[binary-encounter-Bethe (BEB) theory on G0W0 levels//ωB97X-D3(BJ)] gaseous GeCl2(NMe2)2, name: dichlorobis(dimethylamino)germane (remark: this method missed its lab check): σ_max (total electron-impact ionization) = 26.8 Å²
[binary-encounter-Bethe (BEB) theory on Hartree-Fock orbitals with an ωB97M-V threshold] gaseous Zn(NHtBu)2, name: bis(tert-butylamido)zinc (remark: this method missed its lab check): σ_max (total electron-impact ionization) = 28.2 Å²
[binary-encounter-Bethe (BEB) theory on G0W0 levels//ωB97X-D3(BJ)] gaseous Ga(tBu)3, name: tris(tert-butyl)gallium (remark: this method missed its lab check): σ_max (total electron-impact ionization) = 39.7 Å²
[binary-encounter-Bethe (BEB) theory on Hartree-Fock orbitals with an ωB97M-V threshold] gaseous Co(EtCp), name: (ethylcyclopentadienyl)cobalt (remark: not checked against measurements): σ_max (total electron-impact ionization) = 20.1 Å²